| Crystal | Space group | System | Theory | Result |
|---|---|---|---|---|
| h-BN | P63/mmc | +1.5% biaxial strain in the (0001) plane | DFT (LDA) | strain energy 13.25 meV atom⁻¹; average in-plane stress (σ<sub>xx</sub> + σ<sub>yy</sub>)/2 (tensile > 0) 15.83 GPa |
| zinc-blende GaSb | F-43m | +3% biaxial strain in the (001) plane | RPBE+D3 | strain energy 11.94 meV atom⁻¹; average in-plane stress (σ<sub>xx</sub> + σ<sub>yy</sub>)/2 (tensile > 0) 2.101 GPa |
| GeSb<sub>2</sub>Te<sub>4</sub> (GST124) | - | two-dimensional structure, in-plane ε<sub>xx</sub> = ε<sub>yy</sub> = +3% | CHGNet 0.3.0 (machine-learned potential) | strain energy 3.627 meV atom⁻¹; average in-plane stress σ<sub>2D</sub> (+ tensile, − compressive) 0.707 N/m |
| TaWAs2 | Pmm2 | -1.2% biaxial strain in the (100) plane | PET-OMat-S (machine-learned potential) | strain energy 5.207 meV atom⁻¹; average in-plane stress (σ<sub>xx</sub> + σ<sub>yy</sub>)/2 (tensile > 0) -4.162 GPa |
| In3GaTe2Se2 | Cm | -0.5% uniaxial strain along [100] | PBE+D3(BJ) | strain energy 0.118 meV atom⁻¹; σ (uniaxial, tension positive) -0.118 GPa |
| AlGaN<sub>2</sub> | No. 156 | +1% (10-10) biaxial strain | DFT-PBEsol | strain energy 2.584 meV atom⁻¹; average in-plane stress (σ<sub>xx</sub> + σ<sub>yy</sub>)/2 (tensile > 0) 3.852 GPa |
| Sn6SSe5 | Amm2 | -3% biaxial strain in the (001) plane, other dimensions held | rev-vdW-DF2 | strain energy 19.51 meV atom⁻¹; average in-plane stress (σ<sub>xx</sub> + σ<sub>yy</sub>)/2 (tensile > 0) -4.202 GPa |
| CdBaSb<sub>2</sub> | No. 139 | -1.5% (001) biaxial strain | PET-OMAD-S (machine-learned potential) | strain energy 3.885 meV atom⁻¹; average in-plane stress (σ<sub>xx</sub> + σ<sub>yy</sub>)/2 (tensile > 0) -1.399 GPa |
| Ti<sub>2</sub>ZrHfSe<sub>8</sub> | No. 21 | -2.25% (010) biaxial strain | PET-OMat-S+D3(BJ) (machine-learned potential) | strain energy 16.32 meV atom⁻¹; average in-plane stress (σ<sub>xx</sub> + σ<sub>yy</sub>)/2 (tensile > 0) -5.257 GPa |
| Mg3ZnO4 | Pm-3m | +1% uniaxial strain along [110] | PBE+U | strain energy 0.593 meV atom⁻¹; σ (uniaxial, tension positive) 2.577 GPa |
| Ge3Si5 | P3m1 | -3% biaxial strain in the (0001) plane | DFT-PBE | strain energy 25.63 meV atom⁻¹; average in-plane stress (σ<sub>xx</sub> + σ<sub>yy</sub>)/2 (tensile > 0) -6.626 GPa |
| CSi5N8 | I-4 | -1% uniaxial strain along [001] | PET-OMat-S (machine-learned potential) | strain energy 0.934 meV atom⁻¹; σ (uniaxial, tension positive) -3.295 GPa |
| In<sub>2</sub>Sc<sub>5</sub>N<sub>7</sub> | No. 139 | -1% (110) biaxial strain | MACE-MPA-0 (machine-learned potential) | strain energy 2.853 meV atom⁻¹; average in-plane stress (σ<sub>xx</sub> + σ<sub>yy</sub>)/2 (tensile > 0) -3.931 GPa |
| Hg<sub>2</sub>Pt | No. 123 | +3% strain applied along the [110] axis | PET-MAD-S 1.6 (machine-learned potential) | strain energy 2.215 meV atom⁻¹; σ (uniaxial, tension positive) 1.105 GPa |
| GeSiCSn | No. 160 | -2% (0001) biaxial strain | PET-OMat-S (machine-learned potential) | strain energy 10.05 meV atom⁻¹; average in-plane stress (σ<sub>xx</sub> + σ<sub>yy</sub>)/2 (tensile > 0) -4.321 GPa |
| Ga<sub>6</sub>Te<sub>3</sub>Se<sub>2</sub>S | - | two-dimensional structure, uniaxial strain of +3% parallel to the shortest primitive vector | DFT-r2SCAN | strain energy 6.129 meV atom⁻¹; uniaxial stress as force per unit width (positive for tension) 1.939 N/m |